First-principles data

r2SCAN shifted to the HSE06 gap run on Rb2Be2Si2O7 [Pnn2] finished: direct-transition absorption onset at α = 1 × 10⁴ cm⁻¹ = 7.48 eV, theoretical absorption edge offset above Eg = 1.25 eV, direct-transition absorption onset at α = 10 × 10⁴ cm⁻¹ = 8.18 eV, absorption coefficient at 589 nm from direct transitions = 0.00 per μm, ideal PCE at 0.5 μm absorber thickness (direct transitions only) = 0.0 %